Calculated properties

| compound | method | remark | result |
|---|---|---|---|
| Si(001)–NbCo₂Ga interface | r2SCAN with HSE06 band edges | this method failed its lab check | φBn 0.45 eV; φBp 0.67 eV |
| Ir(111) in contact with PbF₂(111) (fluorite type) | r2SCAN+rVV10 | this method failed a lab check: a work of adhesion's change between two substrates | interfacial cleavage energy 0.86 J m⁻²; work of adhesion Wad (at most 2γ_metal) 0.86 J m⁻²; wetting angle θ 135 ° |
| P-6m2 WC(11-20) deposited on Pm-3n Mo₃Ga(110) | r2SCAN+rVV10 | - | work of separation (WoS) 5.36 J m⁻²; shortest interatomic distance across the interface 1.94 Å; ΔΦ (WC relative to Mo₃Ga) 0.84 eV |
| I41md NbAs(001) on I41/a AgTcO4(001) | r2SCAN+rVV10 | - | shortest interatomic distance across the interface 2.01 Å; interface dipole potential step ΔV -1.10 eV |
| TiAl(101) on MoN(10−10) (δ-MoN structure) | r2SCAN+rVV10 | - | equilibrium interfacial distance d0 1.56 Å |
| amorphous Si0.7Y0.3O1.85 on InAlAs2 | dielectric-dependent PBE0 | a learned potential made the glass; this method failed its lab check | calculated Eg of the dielectric 7.811 eV |
| I41/a ZrGeO4(001) on R-3 NiTiO3(10-11) | r2SCAN+rVV10 | - | work of separation (WoS) 1.30 J m⁻²; shortest interatomic distance across the interface 1.87 Å; interface dipole potential step ΔV 0.47 eV |
| Pnma SrCaSn(101) on I4/mmm Ca4Sb2O(001) | r2SCAN+rVV10 | - | work of separation (WoS) 0.73 J m⁻²; shortest interatomic distance across the interface 3.24 Å; interface dipole potential step ΔV -0.46 eV |
| Hg0.5Zn0.5S/ZnSe0.9375Te0.0625 on Zn0.1875Mg0.8125S(110) | HSE06 with spin–orbit coupling | - | band offset CBM(ZnSe₀.₉₃₇₅Te₀.₀₆₂₅) − CBM(Hg₀.₅Zn₀.₅S) 1.005 eV; band offset VBM(Hg₀.₅Zn₀.₅S) − VBM(ZnSe₀.₉₃₇₅Te₀.₀₆₂₅) -0.398 eV; calculated band gap of Hg₀.₅Zn₀.₅S 1.586 eV; calculated band gap of ZnSe₀.₉₃₇₅Te₀.₀₆₂₅ 2.193 eV |
| AlGaSb₂(110)–Hf₂Ga₃ interface | r2SCAN with HSE06 band edges | this method failed its lab check | φBn 0.36 eV; φBp 0.48 eV |
| P4₂/mnm Ti₂N(110) deposited on P4/mmm TaRu(101) | r2SCAN+rVV10 | - | work of separation (WoS) 4.12 J m⁻²; shortest interatomic distance across the interface 2.37 Å; ΔΦ (Ti₂N relative to TaRu) -1.22 eV |
| Ba₀.₅Sr₀.₅GeO₃/LaScO₃ on YScO₃(001) | a dielectric-dependent hybrid with spin–orbit coupling | - | band offset VBM(Ba₀.₅Sr₀.₅GeO₃) − VBM(LaScO₃) 0.067 eV; calculated band gap of Ba₀.₅Sr₀.₅GeO₃ 1.152 eV; calculated band gap of LaScO₃ 6.212 eV |